crystal; space group; functional; remark; onset of direct absorption at 1 per μm [eV]; computed onset above band gap [eV]; onset of direct absorption at 10 per μm [eV]; direct absorption at 589 nm [per μm]; efficiency of an ideal solar cell 0.5 μm thick by direct absorption [%]
EuCm3V4O16; C222; r²SCAN shifted to the HSE06 gap; -; 3.03; 0.02; 3.10; 0.00; 3.3
C10H22Cl2N2O4; P-1; r²SCAN+rVV10 shifted to the HSE06 gap; -; 6.66; 0.03; 6.96; 0.00; 0.0
Ag2Cl6MnNa2; C2/m; r²SCAN+U+rVV10 shifted to the HSE06 gap; -; 4.89; 0.85; 5.51; 0.00; 0.0
CsF3K2; P-3m1; r²SCAN shifted to the HSE06 gap; -; 7.97; 0.10; 8.73; 0.00; 0.0
CrK2O4Sc; P2/m; r²SCAN+U shifted to the HSE06 gap; -; 5.04; 0.42; 5.38; 0.00; 0.0
CrF6KRb2; I4/m; r²SCAN+U shifted to the HSE06 gap; -; 8.53; 2.69; 8.75; 0.00; 0.0
Br6NpRbSr; P-31c; r²SCAN+rVV10 shifted to the HSE06 gap; -; 5.01; 1.22; 5.14; 0.00; 0.0
Cs3La2S6Tb; C2/m; r²SCAN+rVV10 shifted to the HSE06 gap; 4f levels left out; 3.50; 0.28; 3.69; 0.00; 1.2
F5ORb3V; I4mm; r²SCAN+U shifted to the HSE06 gap; -; 6.58; 2.40; 6.63; 0.00; 0.0
VO2F (vanadium dioxide fluoride); P1; r²SCAN shifted to the HSE06 gap; -; 3.51; 0.43; 4.07; 0.00; 1.7
C20H14CuO10; P-1; r²SCAN+rVV10 shifted to the HSE06 gap; -; 3.90; 0.51; 4.49; 0.00; 0.1
C11H11BrN2O2S; P-1; r²SCAN+rVV10 shifted to the HSE06 gap; -; 3.83; 0.03; 3.98; 0.00; 0.2